Simulation summary

Formula	Symmetry	Case	Theory	Remark	Result
Si dangling bond (backed by two Ge and one Si) with Sb in place of the Si near the interface of HfO2/SiO2 on Si0.75Ge0.25(001) strained to Si	-	0.6 Å into the Si<sub>0.75</sub>Ge<sub>0.25</sub> from interface 4, lower (001) face of Si<sub>0.75</sub>Ge<sub>0.25</sub> against SiO<sub>2</sub>	r2SCAN meta-GGA	one site in one model; not checked against measurements	passivation reaction energy (negative if exothermic) exchanging atoms with rhombohedral Sb and Si (Fermi level at mid-gap of Si0.75Ge0.25) -1.04 eV
SiCl<sub>3</sub>CH<sub>3</sub>* → SiCl<sub>2</sub>CH<sub>3</sub>* + Cl* step on the Si-terminated PtSi(011) slab (axes b < a < c)	-	-	rev-vdW-DF2	this method missed its lab check	activation barrier from the adsorbed reactant 0.66 eV; energy of the transition state relative to the gas-phase reactant 0.26 eV
organosilicate glass (SiCOH) with two methyl groups to three Si (modelled as Si27C18O45H54)	-	reaction Si-O + H2 → Si-H + H-O of one molecule with one Si-O bond, lowest found in a search over such bonds	rev-vdW-DF2 on r2SCAN+rVV10 geometries	the same calculation in r2SCAN+rVV10 missed its lab check on reaction energies; the glass is a bond-switching model	reaction energy (from the free gas and the empty glass, negative if favourable) 0.80 eV
Mg-substituted polar orthorhombic ZrO<sub>2</sub> with Mg on 3.12% of cation sites and 1.56% of the O sites vacant to compensate it	-	σ = 0, one Zr<sub>31</sub>MgO<sub>63</sub> SQS supercell, coherent polarization reversal with polar/spacer layer exchange	DFT (PBEsol)	the same calculation in r2SCAN+rVV10 missed its lab check; real films switch at far lower fields	intrinsic coercive field from the path's steepest slope (forward) 8.7 MV/cm; intrinsic coercive field from the path's steepest slope (backward) 6.9 MV/cm
Cu(Me-amd) adsorbed on Cu(111)	-	Me-amd: N,N'-dimethylacetamidinate	optB88-vdW//rev-vdW-DF2	the same calculation in rev-vdW-DF2 missed its lab check	adsorption energy (negative if bound) -3.09 eV; formation energy (against Cu(s), CH4(g), NH3(g) and H2(g)) 4.30 eV
Ga,Ta-codoped polar orthorhombic Hf<sub>0.5</sub>Zr<sub>0.5</sub>O<sub>2</sub> (Pca2₁) with 12.5% Ga and 12.5% Ta on the cation sites	-	σ = 0, one Hf<sub>12</sub>Zr<sub>12</sub>Ga<sub>4</sub>Ta<sub>4</sub>O<sub>64</sub> SQS supercell, coherent polarization reversal with polar/spacer layer exchange	r2SCAN meta-GGA	not checked against measurements	energy of the reversed state relative to the start, with the dopants left in place 9.8 meV per formula unit; spontaneous polarization (half the charge switched along c) 29.2 μC/cm²
β-Ga<sub>2</sub>O<sub>3</sub>	C2/m	As<sub>Ga</sub>, q = +2 defects on Ga(oct) sites at 1E20/cm³, excl. free-carrier scattering, directional avg.	r2SCAN + T-matrix and Boltzmann transport	this method missed its lab check on dopants that give free carriers; the defect's scattering is probably a little low	lattice thermal conductivity at 300 K (with only the defect's force-constant change) 17.2 W/(m K)
a-AlOF	-	reaction Al* + 3 F* + PMe3(g) → Al vacancy + AlF3(PMe3)(g) at a top Al atom (originally bonded to 4 F and 2 O), 1.39 nm² cell of a rebuilt version of the surface	rev-vdW-DF2//r2SCAN+rVV10	not checked against measurements; one site of one small amorphous model	overall reaction energy per atom removed 3.16 eV
the reaction SiICH3* → SiCH3* + I* on Si-terminated hexagonal MoSi2(10-11)	-	-	harmonic transition-state theory on RPBE//rev-vdW-DF2	-	log10 of the forward rate constant in s⁻¹ (200 °C) 10.5; log10 of the forward rate constant in s⁻¹ (300 °C) 10.9; log10 of the forward rate constant in s⁻¹ (400 °C) 11.2
free pair of neutral rubidium and hafnium atoms	-	most stable electronic state found, E = 0 for the dissociated atoms	scalar-relativistic PBE0	not checked against measurements; lacks spin-orbit coupling, which matters here	interaction energy (3 Å apart) -0.053 eV
interstitial C at the coincidence interface of tetragonal MoSi2(110) with N-terminated wurtzite AlN(000-1)	-	Γ = 1/0.71 atoms/nm², 4:9 interface supercell, twisted by 0.1°, AlN lattice strained -2.8% and -3.1%	r2SCAN meta-GGA	not checked against measurements; an idealized interface, with no sites tried inside the AlN; the fracture surfaces are metastable; the conductor would break within itself first	free-surface segregation energy from an interstitial site in bulk MoSi2 (negative if bound) (solute on the MoSi2 fracture surface) -5.31 eV
amorphous SiO<sub>2</sub> with 4.1 OH groups per square nanometer	-	reaction O-H* + O-HfI3* → (O)2HfI2* + HI (later ligand exchange; following O-H* + HfI4 → O-HfI3* + HI; the grafted Hf is bonded to one O and one OH of the surface), 1.45 nm² simulation cell	r2SCAN+rVV10	one patch of a glass that a learned potential made	zero-point correction to the activation barrier -0.19 eV; zero-point correction to the reaction energy (to the separated products) -0.18 eV
gas-phase ion-pair dissociation e⁻ + WSCl<sub>3</sub> → WSCl<sub>2</sub>⁺ + Cl⁻ + e⁻	-	-	PBE0-D3(BJ)//ωB97X-D3(BJ)	not checked against measurements	thermochemical threshold energy at 0 K 8.60 eV
Ca<sub>5</sub>Ge<sub>3</sub>	I4/mcm	DFT-r2SCAN optimised crystal structure	PBEsol + Boltzmann transport with a constant mean free path	not checked against measurements; the structure isn't fully relaxed	transverse orbital magnetoresistance Δρ/ρ (averaged over three axes, with field times mean free path at 100 T nm) 2.8 %; transverse orbital magnetoresistance Δρ/ρ (averaged over three axes, with field times mean free path at 1000 T nm) 93 %; longitudinal orbital magnetoresistance Δρ/ρ (averaged over three axes, with field times mean free path at 100 T nm) 0.87 %; longitudinal orbital magnetoresistance Δρ/ρ (averaged over three axes, with field times mean free path at 1000 T nm) 10 %
amorphous phase of InGaZnO<sub>4</sub> (270 K/ps quench)	-	O atom (bonded to 1 In and 3 Zn; 3.30 Å from the defect) at interstitial H (charge +1; as a hydroxyl; nearest metals Zn at 2.3 Å, In at 2.5 Å, Zn at 2.8 Å, In at 2.9 Å and Zn at 3.1 Å)	LAK on r2SCAN geometries	such values missed their lab check; a learned potential made the glass	quadrupole coupling C_Q of ¹⁷O -2.42 MHz
amorphous Al<sub>2</sub>O<sub>3</sub> bearing 7.2 OH groups per square nanometer	-	C atom (bonded to 2 H, C and Al; C-C 1.54 Å, C-Al 1.99 Å; one of 2 alike) of intact adsorbed AlEt3, at a coverage of 0.90/nm²	PBEsol ΔSCF on r2SCAN+rVV10 geometries	not checked against measurements; one small patch, and a learned potential made the glass; the surface is metastable, as it has a lower form	core-level C 1s binding-energy shift (relative to C bonded to 2 H, C and Al in gaseous AlEt3) -1.54 eV